Computed values

formula	case	method	remark	result
rupture of the Zr–O linkage of Zr(OH)3-OZr(OH)3 (a molecular model of ZrO2) in water on attack by HO2⁻ (whose O–O linkage stays intact)	3 additional explicit water molecules, 1 M etchant, pathway in which the metal first binds the incoming group	r2SCAN-D4/SMD//B3LYP-D4	this method missed its lab check; includes the metal's uptake of water; the metal may hold too few waters; forms with a further bridge, which can be much lower, were left out	free energy of the pre-reaction complex with respect to the isolated reactants at 25 °C -90.0 kJ mol⁻¹; G_rel of the 1st TS (forming Zr–O bond, 25 °C, zero at separated reactants) -76.3 kJ mol⁻¹; G_rel of the 1st intermediate (intact bond, new metal-bound group other than H2O, T = 25 °C, referenced to separated reactants) -114.2 kJ mol⁻¹; second-intermediate free energy referenced to the free reactants (bond not yet broken, entering group other than water bonded to the metal, 25 °C) -123.4 kJ mol⁻¹; relative Gibbs energy of the third transition state (hydrogen transfer, 25 °C, separated reactants = 0) -86.1 kJ mol⁻¹; IM3 free energy (ΔG) measured from the separate reactants at 25 °C with a new group other than water attached to the metal before bond cleavage -137.4 kJ mol⁻¹
tetragonal (P42/nmc) ZrO2 with Al on 3.12% of the cation sites and V on 3.12% of the cation sites	stress-free, one quasi-random Zr30AlVO64 cell	DFT-LDA	the same calculation in r2SCAN+rVV10 missed its lab check	energy relative to the polar orthorhombic Pca2_1 phase -20.0 meV per formula unit